Simulation summary

harmonic transition-state theory on rev-vdW-DF2 run on conversion of the ring species cyclo[CH2CH2CH2CH2CH2CH2CHCH]* to cyclo[CH2CH2CH2CHCH2CH2CHCH]* with release of H* onto Ir(100) (remark: this method missed its lab check on barriers) finished: log10(k1/s⁻¹), forward step, T = 200 °C = 7.5, log10(k1/s⁻¹), forward step, T = 300 °C = 8.3, log10(k1/s⁻¹), forward step, T = 400 °C = 8.9, log10 of the reverse rate constant in s⁻¹ at 300 °C, per site at unit coverages = 5.9, log10 of the reactive sticking coefficient at 300 °C = 0.0
harmonic transition-state theory on optB88-vdW//rev-vdW-DF2 run on HCHO(ads) → HCO(ads) + H(ads) on chd-precovered (1.9 nm⁻²) Ru(0001), 1.59 nm² cell, chd: 1,3-cyclohexadiene (remark: the same calculation in rev-vdW-DF2 missed its lab check on clean surfaces' barriers) finished: log10(k1/s⁻¹), forward step, T = 200 °C = 13.0, log10(k1/s⁻¹), forward step, T = 300 °C = 13.0, log10(k1/s⁻¹), forward step, T = 400 °C = 13.1